formula	case	method	remark	log10 of the reaction probability per collision from the gas (300 °C, if the layer doesn't block it)
reaction Mo((CH3)3CN)2(N(CH3)2)2* → Mo((CH3)3CN)2(N(CH3)2)* + N(CH3)2* on Mo(110) precovered with 1.1 (CH3)3CN per nm²	surface cell area 1.75 nm²	harmonic transition-state theory on r2SCAN+rVV10//rev-vdW-DF2	the same calculation in rev-vdW-DF2 missed its lab check on clean surfaces' barriers; the barrier may be far too high, as the top wasn't joined to the reactant; no saddle, as the path falls straight to the products; may be too fast, as any rise to the separated fragments isn't counted	0.0
reaction Ru(EtCp)2* → Ru(cyclo[C(CHCH3)CHCHCHCH])(EtCp)* + H* on Ru(0001) precovered with 7.5 NH per nm²	surface cell area 1.59 nm²	harmonic transition-state theory on rev-vdW-DF2	this method missed its lab check on clean surfaces' barriers; any barrier to entering the layer is left out; may be too fast, as any rise to the separated fragments isn't counted	-5.2